Ga-substituted Pbca ZrO2 (antipolar orthorhombic), Ga/(all cations) = 6.25%, compensating O vacancy site fraction = 1.56%, epitaxially strained to the (111) plane of the polar phase at -2% biaxial strain, in its own lowest-energy orientation, single Zr30Ga2O63 SQS by r2SCAN (remark: not checked against measurements) => shortest pseudocubic lattice parameter 4.997 Å, intermediate pseudocubic lattice constant 5.072 Å, pseudocubic long-axis length 5.222 Å
Pbca Hf0.5Zr0.5O2 doped with 3.12% Si on the cation sublattice plus 3.12% uncompensated vacancies on the O sublattice, cell and ions relaxed to zero stress, single Zr16Hf15SiO62 SQS cell by r²SCAN+rVV10 (remark: not checked against measurements; an electronic state is unsure) => shortest pseudocubic lattice parameter 5.009 Å, intermediate pseudocubic lattice constant 5.036 Å, pseudocubic long-axis length 5.244 Å
Al/V co-doped tetragonal Hf0.5Zr0.5O2 (P42/nmc) with 9.38% Al and 9.38% V on the cation sites, cell and ions relaxed to zero stress, single Hf13Zr13Al3V3O64 SQS cell by r2SCAN (remark: not checked against measurements; the tetragonal cell is distorted, and is tetragonal only on average) => shortest pseudocubic lattice parameter 5.024 Å, intermediate pseudocubic lattice constant 5.049 Å, pseudocubic long-axis length 5.281 Å
antipolar orthorhombic (Pbca) ZrO2 with N on 1.56% of the anion sites and Cl on 1.56% of the anion sites, fully relaxed Zr32O62NCl supercell by PBEsol (remark: not checked against measurements) => shortest pseudocubic lattice parameter 5.041 Å, intermediate pseudocubic lattice constant 5.090 Å, pseudocubic long-axis length 5.263 Å